Calculated properties

Formula & Space group & Case & Theory & Remark & Result \\
\hline
cubic CoSi$_{2}$ & Fm-3m, No. 225 & free-standing 3.07 nm thick (111) film, 30 atomic layers, both faces Si-terminated and cut 0.77 Å above the next Co layer, with 8.2 N atoms/nm² adsorbed in an ordered layer on the top face, 300 K, current along [10-1] & PBEsol on rescaled r²SCAN geometries & not checked against measurements & width-normalised Sharvin conductance G$_{Sh}$/W 27.6 G₀/nm; ballistic electrical conductance divided by cross-section area 0.698 ×10¹⁵ S/m²; ballistic conductance per unit area relative to bulk 0.868; electrical conductivity normalized to the bulk value for the same constant relaxation time 0.659; ballistic conductance normalized to the clean-film value in the same crystallographic direction 0.922 \\
gaseous TaOBr⁻ & - & doublet, anion of: bromooxotantalum & ωB97X-D3(BJ) & - & distance between the tantalum and oxygen atoms 1.730 Å; distance between the tantalum and bromine atoms 2.556 Å; Br–Ta–O valence angle 128 degrees \\
α-cristobalite SiO$_{2}$(101) with 4.9 Q³ silanols/nm² & - & N atom (in Cl2H2MoNO; bonded to 2 H and Mo; donating an H bond to O) of the adsorbed product of the step O-MoOCl3* + NH3 → O-MoOCl2(NH2)* + HCl (earlier: MoOCl4 binds at O-H and loses Cl as HCl), coverage 0.61 per nm² & r²SCAN on r²SCAN+rVV10 geometries & the product may have lower forms & ground-state Bader charge of N -1.22 e \\
a-Si$_{3}$N$_{4}$ with 4.3 NH$_{2}$/nm² and 4.3 NH/nm² & - & reaction [C5H7O2]* + Hf(NMe2)4 → NMe2* + [C5H7O2]Hf(NMe2)3 (Hf(NMe2)4 = tetrakis(dimethylamido)hafnium) at a full inhibitor layer of acetylacetone (enol) (bound by Hacac + NH2* → C5H7O2* + NH3; 3.4 per nm²), less one molecule per cell,, 1.16 nm² cell & rev-vdW-DF2//r²SCAN+rVV10 & not checked against measurements; from a constrained structure, not a true saddle; its edge-sharing tetrahedra may be unusually reactive; one patch of a glass that a learned potential made; the slab has a lower form & ΔE‡ relative to the separated reactants 3.20 eV; activation energy from the adsorbed state 4.10 eV \\
reaction Rh(O$_{2}$CH)$_{3}$(g) + e⁻ → Rh(O$_{2}$CH)$_{2}$(g) + O$_{2}$CH⁻(g) & - & - & B2GP-PLYP-D3(BJ)//ωB97X-D3(BJ) & not checked against measurements & thermochemical threshold E$_{th}$(0 K) -0.47 eV \\
β-WB & Cmcm & (110) top surface, current along [001], single crystal with fully diffuse surfaces & r²SCAN + a Boltzmann size-effect model & not checked against measurements; its bulk resistivity comes from a calculation that missed its lab check & ρ$_{film}$ (5 nm, 295 K) 17.2 uOhm cm; ρ$_{film}$ (10 nm, 295 K) 13.9 uOhm cm; ρ$_{film}$ (20 nm, 295 K) 12.3 uOhm cm \\
aqueous acid–base equilibrium [TiF$_{2}$(OH)$_{2}$(H$_{2}$O)$_{2}$] ⇌ H⁺ + [TiF$_{2}$(OH)$_{3}$(H$_{2}$O)]⁻ & - & - & r²SCAN-D4/SMD//B3LYP-D4 with 12 explicit outer waters & the same calculation in ωB97M-V/SMD missed its lab check; the method's mean absolute error on like measurements is 2.6 log units & acid ionization constant (pK_a) at 25 °C 5.2 \\
tetragonal MgAl$_{2}$ & I4$_{1}$/amd, No. 141 & r2SCAN structure & PBEsol + Boltzmann transport with a constant mean free path & not checked against measurements & three-axis-averaged transverse orbital Δρ/ρ(0) at Bℓ = 100 T nm (ℓ the mean free path) 8.1 %; three-axis-averaged transverse orbital Δρ/ρ(0) at Bℓ = 1000 T nm (ℓ the mean free path) 120 %; longitudinal orbital MR (three-axis average, field × mean free path = 100 T nm) 4.8 %; longitudinal orbital MR (three-axis average, field × mean free path = 1000 T nm) 51 % \\
gaseous OsF2⁺ & - & cation of: osmium difluoride & ωB97M-V//ωB97X-D3(BJ) & - & multiplicity of the most stable spin state 6 \\
gas-phase EI fragmentation pathway GeH$_{2}$I$_{2}$ + e⁻ → GeHI$_{2}$ + H⁺ + 2e⁻ & - & - & CCSD(T)//ωB97X-D3(BJ) & not checked against measurements & thermochemical threshold E$_{th}$(0 K) 16.87 eV \\
amorphous InGaZnO4 of low density (4.75 g/cm³) & - & Zn atom (bonded to 4 O at 1.94 to 2.12 Å), defect-free, quenched sample 5 & LAK on r²SCAN geometries & such values missed their lab check; a learned potential made the glass & ⁶⁷Zn quadrupole coupling C_Q (eQV_zz/h) 24.4 MHz \\
hexagonal Ru & P6$_{3}$/mmc, No. 194 & monovacancy (V$_{\mathrm{Ru}}$) & r²SCAN + defect scattering theory & - & Tr(Δρ$_{0}$)/(3c) (c → 0) 6.86 μΩ cm per at.%; dρ_0,a/dc (c → 0) 7.28 μΩ cm per at.%; specific residual resistivity along the c axis (dilute limit) 6.01 μΩ cm per at.% \\